When an N atom (bonded to O and Co) of intact adsorbed Co(CO)3(NO) on bare Rh(111) (coverage 1.01 per nm²) is calculated with r²SCAN+rVV10 (remark: at best metastable, as a reacted form is lower), the r(N-O) is 1.14 Å, the r(N-Co) is 1.62 Å and the height above the topmost non-hydrogen atom of the adsorbate-free surface is 3.8 Å. We ran HSE06 at r²SCAN's lattice on N incorporated on the O sublattice (N(O)) in cubic Y2O3 (defect charge +2, C1 point symmetry) and found that its N-O bond distance at the defect site is 1.373 Å. When a N–Al defect pair (N(O)–Al(Ge)) in α-quartz GeO2 (defect charge +1, C1 point symmetry) is calculated with HSE06 at r²SCAN's lattice, the N-O bond distance at the defect site is 1.320 Å. When N incorporated on the O sublattice (N(O)) in polar orthorhombic HfO2 [Pca21] (charge state +2, 3-fold coordinated O site, C1 symmetry) is calculated with DFT-r2SCAN, the N-O bond distance at the defect site is 1.406 Å and the net integrated spin magnetization is 1 μ_B. When a Si–N defect pair (Si(Zr)–N(O)) in monoclinic ZrO2 (charge state +2, 3-fold coordinated O site, C1 symmetry) is calculated with PBEsol at r²SCAN's lattice, the N-O bond distance at the defect site is 1.358 Å and the mean Si–O distance (defect Si to 3 O neighbours) is 1.732 Å. We ran PBEsol at r²SCAN's lattice on a Ti–N defect pair (Ti(In)–N(O)) in cubic In2O3 (defect charge +2, C1 point symmetry) and found that its N-O bond distance at the defect site is 1.484 Å. When a Si–N defect pair (Si(Hf)–N(O)) in HfZrO4 [Pc] (C1-symmetry defect of charge +2 at a 4-fold coordinated oxygen site, polar orthorhombic structure with alternating (001) layers of hafnium and zirconium) is calculated with DFT-r2SCAN, the N-O bond distance at the defect site is 1.371 Å, the mean Si–O distance (defect Si to 3 O neighbours) is 1.649 Å and the net integrated spin magnetization is 1 μ_B. We ran PBEsol at r²SCAN's lattice on a Si–N defect pair (Si(La)–N(O)) in hexagonal La2O3 [P-3m1] (charge state +3, 4-fold coordinated O site, C1 symmetry) and found that its N-O bond distance at the defect site is 1.362 Å and its mean Si–O distance (defect Si to 3 O neighbours) is 1.652 Å.